{"compound": "α-cristobalite SiO2(101) with 4.9 single silanols per nm²", "system": "reaction Ga-O-H* + InMe3 → Ga-O-InMe2* + CH4 (next cycle's ligand exchange; following O-H* + GaMe3 → O-GaMe2* + CH4 and then O-GaMe2* + H2O → O-GaMe(OH)* + CH4 and then O-GaMe(OH)* + H2O → O-Ga(OH)2* + CH4; the grafted Ga is bonded to one O and one OH of the surface), 1.63 nm² cell", "method": "HSE06-D3(BJ)//r2SCAN+rVV10", "remark": "not checked against measurements; the reference surface relaxed to a lower form; the starting fragment isn't quite the equation's", "reactant adsorption energy (negative if bound) [eV]": -1.05, "overall reaction energy ΔE (isolated reactants → isolated products) [eV]": -1.81, "ΔE_rxn from separated reactants to products still adsorbed on the surface [eV]": -1.79, "desorption energy of the gas-phase product [eV]": -0.02}
{"compound": "otherwise H-covered Si(001)-2×1", "system": "reaction SiH2I2(g) → SiH2I* + I* (dissociative adsorption) at neighbouring atoms of two dimers in one row (bare Si and bare Si), 2.36 nm² cell", "method": "HSE06-D3(BJ)//r2SCAN+rVV10", "remark": "not checked against measurements", "adsorption energy before reaction (negative if bound) [eV]": -0.83, "E_rxn (product vs. separated reactants) [eV]": -3.20}
{"compound": "Cl-covered Ge(001)-2×1", "system": "reaction Si2H6(g) + Cl* → SiH3* + SiH3Cl(g) (exchange with a surface group; the two bonds swap partners) at a surface Ge atom, 2.56 nm² cell", "method": "RPBE//r2SCAN+rVV10", "remark": "not checked against measurements", "adsorption energy before reaction (negative if bound) [eV]": 0.16, "reaction energy ΔE, separated reactants → separated products [eV]": -0.53, "reaction energy to the adsorbed product state, referenced to the separated reactants, before desorption [eV]": 0.39, "desorption energy of the gaseous product [eV]": -0.91}